{"formula": "gallium mononitride", "sg": "P63mc", "case": "Na substituting for Ga at an a-type threading edge dislocation (TED), Burgers vector 1/3⟨11-20⟩, line along [0001], glide plane (1-100), core structure: 5/7 ring, one defect per 10.4 Å of line", "xc": "r²SCAN", "shortest bond length of Na at the dislocation core in the +1 charge state [Å]": 2.11, "Löwdin Q(Na), core site, charge state +1 [e]": 0.82, "Hirshfeld magnetic moment of Na at the dislocation core in charge state +1 [μ_B]": 0.01, "separation between the most favourable binding site and the centre of the dislocation core in charge state +1 [Å]": 1.3, "ΔV/V (Voronoi) of its most favorable site in the clean core (q = +1) [%]": 13.2}